DFT results

Within G0W0@r2SCAN + r2SCAN relaxation energies, As on S's site in zinc-blende CdS in F-43m (remark: may be too deep; a charge may not be stable; not converged with the cell's size; not checked against measurements) is found to have a transition level above valence band (+2/+1) of 0.32 eV.
Aluminum-site magnesium in alpha-aluminum fluoride in R-3c was studied in r2SCAN with HSE06 band edges + a polaron self-interaction correction (remark: the host's gap may be too narrow; this method missed its lab check), where its transition level above valence band (0/-1) equals 3.17 eV and its transition level below conduction band (0/-1) equals 7.35 eV.
Gallium-site tantalum in cubic gallium antimonide was studied in DD-RSH-CAM (remark: an unsure finite-size correction; spin-orbit coupling matters here, and is left out; less sure for a partly filled d or f shell; a charge may not be stable), where its transition level above valence band (0/-4) equals 1.01 eV and its transition level below conduction band (0/-4) equals 0.01 eV.
Within DFT-HSE06, aluminum-site phosphorus in alpha-alumina in R-3c (remark: a charge may not be stable; the host's gap may be too narrow) is found to have a transition level above valence band (0/-1) of 6.11 eV, a transition level below conduction band (0/-1) of 2.00 eV, a transition level above valence band (-1/-2) of 6.14 eV and a transition level below conduction band (-1/-2) of 1.97 eV.